When a Si dangling bond (backed by two O and one Si) with B in place of the Si near the interface of SiO2 on Si(111) (1.4 Å into the amorphous SiO2 from interface 1) is calculated with HSE06 (remark: one site in one model; not checked against measurements), the passivation reaction energy (negative if exothermic) exchanging atoms with α-rhombohedral B and Si (Fermi level at mid-gap of Si) is -0.63 eV.